Simulation summary

Formula  System  Method  Remark  Transition level above valence band of amorphous La2O3 (+1/0) [eV]
interstitial H near the interface of amorphous La2O3 on amorphous SiO2  3.5 Å into the amorphous SiO2 from interface 2, bonded to 1 O at charge +1, bonded to 1 Si at charge -1  DFT (r2SCAN)  one site in one model; one charge is only metastable; includes a wider rearrangement of the stack; the same calculation in HSE06 missed its lab check  3.89